First-principles data

Calculations on dissociative electron attachment to gas-phase GeCl2(OH2) giving GeCl(OH2)⁻ (a weakly bound complex of fragments) + Cl with PBE0-D3(BJ)//ωB97X-D3(BJ) (remark: not checked against measurements) yield a thermochemical threshold at 0 K of 2.85 eV.

With ωB97M-V//ωB97X-D3(BJ), we obtain for the gas-phase dissociative ionization e⁻ + ZnH(hmds) → ZnH⁺ + hmds + 2 e⁻ (hmds: bis(trimethylsilyl)amido) (remark: not checked against measurements) a thermochemical threshold at 0 K of 11.85 eV.

With PBE0-D3(BJ)//ωB97X-D3(BJ), we obtain for the gas-phase dissociative electron attachment e⁻ + PtOBr → PtO⁻ + Br (remark: not checked against measurements; a ground state's spin is unsure) a thermochemical threshold at 0 K of 0.82 eV.

With r2SCAN-D4//ωB97X-D3(BJ), we obtain for the gas-phase dissociative ionization e⁻ + TaCl4(OPh) → TaCl4⁺ + OPh + 2 e⁻ (remark: not checked against measurements) a thermochemical threshold at 0 K of 10.30 eV.

Calculations on the gas-phase dissociative ionization e⁻ + Mg(OEt) → Mg + OEt⁺ (rearranged) + 2 e⁻ with B2GP-PLYP-D3(BJ)//ωB97X-D3(BJ) (remark: not checked against measurements) yield a thermochemical threshold at 0 K of 8.83 eV.

Calculations on the gas-phase dissociative ionization e⁻ + n-C6H14 → CH3CH2CH2CH2CH2⁺ (rearranged) + CH3 + 2 e⁻ (parent molecule: hexane) with ωB97M-V//ωB97X-D3(BJ) yield a thermochemical threshold at 0 K of 10.62 eV.

Calculations on the gas-phase reaction e + InOI → InO + I⁺ + 2e with ωB97M-V//ωB97X-D3(BJ) (remark: not checked against measurements) yield a thermochemical threshold at 0 K of 12.31 eV.

With ωB97M-V//ωB97X-D3(BJ), we obtain for the gas-phase ion-pair formation e⁻ + SbO(OH)2 → SbO(OH)⁺ + OH⁻ + e⁻ (remark: not checked against measurements) a thermochemical threshold at 0 K of 9.92 eV.

Calculations on the gas-phase dissociative ionization e⁻ + nPrNH2 → NH2CH2CH2 + CH3⁺ + 2 e⁻ (parent molecule: propylamine) with B2GP-PLYP-D3(BJ)//ωB97X-D3(BJ) (remark: this method's mean absolute error is over its lab check's limit) yield a thermochemical threshold at 0 K of 13.45 eV.

With PBE0-D3(BJ)//ωB97X-D3(BJ), we obtain for the gas-phase dissociative electron attachment e⁻ + YHEt2 → YHEt⁻ + C2H5 (remark: not checked against measurements) a thermochemical threshold at 0 K of 1.93 eV.

With ωB97M-V//ωB97X-D3(BJ), we obtain for ion-pair production in the gas phase (e + Pt(C2H4)(CO)3 → C2H4⁺ + Pt(CO)3⁻ + e) (remark: not checked against measurements) a thermochemical threshold at 0 K of 9.46 eV.

With PBE0-D3(BJ)//ωB97X-D3(BJ), we obtain for the gas-phase DEA reaction SbO2Br + e⁻ → SbO2 + Br⁻ (remark: not checked against measurements) a thermochemical threshold at 0 K of -1.24 eV.

With ωB97M-V//ωB97X-D3(BJ), we obtain for the gas-phase electron-impact dissociative ionization e + CuH2 → CuH⁺ + H + 2e (remark: not checked against measurements) a thermochemical threshold at 0 K of 10.69 eV.

Calculations on the gas-phase ion-pair formation e⁻ + ZrCl3I → ZrCl2I⁺ + Cl⁻ + e⁻ with B2GP-PLYP-D3(BJ)//ωB97X-D3(BJ) (remark: not checked against measurements) yield a thermochemical threshold at 0 K of 9.05 eV.

With r2SCAN-D4//ωB97X-D3(BJ), we obtain for the gas-phase dissociative electron attachment e⁻ + AlH2Me → AlH2 + CH3⁻ (remark: not checked against measurements) a thermochemical threshold at 0 K of 3.35 eV.

Calculations on the gas-phase ion-pair formation e⁻ + MgH(vinyl) → MgH⁺ + C2H3⁻ + e⁻ with r2SCAN-D4//ωB97X-D3(BJ) (remark: not checked against measurements) yield a thermochemical threshold at 0 K of 9.39 eV.

Calculations on the gas-phase ion-pair formation e⁻ + SiMe3(CH2Ph) → SiMe2(CH2Ph)⁺ (rearranged) + CH3⁻ + e⁻ with PBE0-D3(BJ)//ωB97X-D3(BJ) (remark: not checked against measurements) yield a thermochemical threshold at 0 K of 9.66 eV.

With CCSD(T)//ωB97X-D3(BJ), we obtain for the gas-phase DEA reaction SiCl3 + e⁻ → SiCl2⁻ + Cl (remark: not checked against measurements) a thermochemical threshold at 0 K of 1.61 eV.

With PBE0-D3(BJ)//ωB97X-D3(BJ), we obtain for the gas-phase dissociative ionization e⁻ + EtSH → CH2CH2SH⁺ (rearranged) + H + 2 e⁻ (parent molecule: ethanethiol) (remark: not checked against measurements) a thermochemical threshold at 0 K of 10.80 eV.

Calculations on the gas-phase dissociative electron attachment e⁻ + AlBr2 → AlBr + Br⁻ with B2GP-PLYP-D3(BJ)//ωB97X-D3(BJ) (remark: not checked against measurements) yield a thermochemical threshold at 0 K of -0.87 eV.

With CCSD(T)//ωB97X-D3(BJ), we obtain for the gas-phase DEA reaction HfCl3I + e⁻ → HfCl3⁻ + I (remark: not checked against measurements) a thermochemical threshold at 0 K of 2.20 eV.

With ωB97M-V//ωB97X-D3(BJ), we obtain for the gas-phase dissociative electron attachment e⁻ + Ir(iPr-amd) → Ir⁻ + iPr-amd (iPr-amd: N,N'-diisopropylacetamidinato) (remark: not checked against measurements) a thermochemical threshold at 0 K of 1.70 eV.

With B2GP-PLYP-D3(BJ)//ωB97X-D3(BJ), we obtain for the gas-phase ion-pair formation e⁻ + SnH(NMe2)2 → SnH(NMe2)⁺ + NMe2⁻ + e⁻ (remark: not checked against measurements) a thermochemical threshold at 0 K of 8.28 eV.

With PBE0-D3(BJ)//ωB97X-D3(BJ), we obtain for the vapor-phase ion-pair formation reaction [ZnBr2]2 + e⁻ → [ZnBr2]⁺ + [ZnBr2]⁻ + e⁻ (remark: not checked against measurements) a thermochemical threshold at 0 K of 10.19 eV.

With ωB97M-V//ωB97X-D3(BJ), we obtain for the gas-phase dissociative electron attachment e⁻ + GeH2MeCl → GeH2Me + Cl⁻ (remark: not checked against measurements) a thermochemical threshold at 0 K of 0.66 eV.

With PBE0-D3(BJ)//ωB97X-D3(BJ), we obtain for the gas-phase electron-impact dissociative ionization CaS + e⁻ → S⁺ + Ca + 2e⁻ (remark: not checked against measurements) a thermochemical threshold at 0 K of 13.94 eV.

Calculations on the gas-phase negative-ion formation process VBr + e⁻ → Br⁻ + V with ωB97M-V//ωB97X-D3(BJ) (remark: not checked against measurements; a ground state's spin is unsure) yield a thermochemical threshold at 0 K of 0.36 eV.

With B2GP-PLYP-D3(BJ)//ωB97X-D3(BJ), we obtain for the gas-phase ion-pair formation e⁻ + Ta(NtBu)(NEtMe)3 → Ta(NtBu)(NEtMe)2⁻ + NEtMe⁺ (rearranged) + e⁻ (remark: not checked against measurements) a thermochemical threshold at 0 K of 8.78 eV.

With ωB97M-V//ωB97X-D3(BJ), we obtain for the gas-phase ion-pair formation e⁻ + MoO2Cl2(AsH3) → MoOCl2(AsH3)⁺ + O⁻ + e⁻ (remark: not checked against measurements) a thermochemical threshold at 0 K of 11.37 eV.

Calculations on the gas-phase reaction e + WO2 → WO + O⁺ + 2e with PBE0-D3(BJ)//ωB97X-D3(BJ) (remark: not checked against measurements; a ground state's spin is unsure) yield a thermochemical threshold at 0 K of 20.58 eV.

With CCSD(T)//ωB97X-D3(BJ), we obtain for the gas-phase dissociative ionization e⁻ + MgCl(OEt) → Mg(OEt)⁺ + Cl + 2 e⁻ (remark: not checked against measurements) a thermochemical threshold at 0 K of 12.08 eV.

Calculations on the electron-induced dipolar dissociation of gaseous MoCl3Br2 into Cl⁻ and MoCl2Br2⁺ with CCSD(T)//ωB97X-D3(BJ) (remark: not checked against measurements; some of this molecule's thresholds have a large triples correction) yield a thermochemical threshold at 0 K of 6.91 eV.